Computed values

r²SCAN run on CoGaGe (P4/nmm), Ga 2p core level, reference: gallium, in space group 64 finished: binding energy EB (EF = 0) = 1116.37 eV, ΔBE = -0.03 eV, initial-state contribution to the binding energy shift = -0.16 eV, screening correction to the initial-state core-level shift = 0.14 eV
r²SCAN run on cubic Rh-Zn compound RhZn (Pm-3m), Rh 3d, reference: rhodium, in space group 225 finished: binding energy EB (EF = 0) = 306.15 eV, ΔBE = -1.05 eV, initial-state contribution to the binding energy shift = -1.27 eV, screening correction to the initial-state core-level shift = 0.22 eV
r²SCAN run on ε-ditungsten carbide, W 4f, reference: tungsten, in space group 229 finished: binding energy EB (EF = 0) = 31.71 eV, ΔBE = 0.31 eV, initial-state contribution to the binding energy shift = 0.51 eV, screening correction to the initial-state core-level shift = -0.21 eV
r²SCAN run on L12 Mn3Ge, Mn 2p, reference: ferromagnetic MnP, in space group 62 finished: binding energy EB (EF = 0) = 638.43 eV, ΔBE = -0.27 eV, initial-state contribution to the binding energy shift = -0.56 eV, screening correction to the initial-state core-level shift = 0.30 eV
r²SCAN run on cubic indium sulfide (In3S4) (Fd-3m), S 2p, reference: 2H-TaS2, in space group 194 finished: binding energy EB (EF = 0) = 162.10 eV, ΔBE = 1.29 eV, initial-state contribution to the binding energy shift = 1.54 eV, screening correction to the initial-state core-level shift = -0.25 eV
HSE run on orthorhombic zirconium aluminum nitride (Zr3AlN) (Cmcm), Al 2p3/2 finished: binding energy EB (EF = 0) = 71.55 eV
r²SCAN+U run on orthorhombic strontium vanadium oxide (Sr4V3O10) (Immm), Sr 3d5/2 finished: binding energy EB (EF = 0) = 132.98 eV
r²SCAN run on cubic Ga8As7N (F-43m), As 3d, reference: arsenic, in space group 166 finished: binding energy EB (EF = 0) = 40.48 eV, ΔBE = -1.22 eV, initial-state contribution to the binding energy shift = -1.58 eV, screening correction to the initial-state core-level shift = 0.36 eV
r²SCAN run on orthorhombic Sc-Hf-Co-Al compound ScHfCo2Al4 (Amm2), Co 2p, reference: CoTe2, in space group 164 finished: binding energy EB (EF = 0) = 777.86 eV, ΔBE = -0.20 eV, initial-state contribution to the binding energy shift = -0.10 eV, screening correction to the initial-state core-level shift = -0.10 eV
HSE run on NiAs-type scandium monotelluride, Te 3d5/2 finished: binding energy EB (EF = 0) = 570.88 eV
r²SCAN run on cubic Laves phase CaPd2, Pd 3d, reference: palladium, in space group 225 finished: binding energy EB (EF = 0) = 335.85 eV, ΔBE = 0.77 eV, initial-state contribution to the binding energy shift = 0.24 eV, screening correction to the initial-state core-level shift = 0.53 eV
r²SCAN run on orthorhombic Sr-In-Bi compound Sr5In2Bi6 (Pbam), Bi 4f, reference: bismuth, in space group 166 finished: binding energy EB (EF = 0) = 156.10 eV, ΔBE = -0.90 eV, initial-state contribution to the binding energy shift = -0.83 eV, screening correction to the initial-state core-level shift = -0.07 eV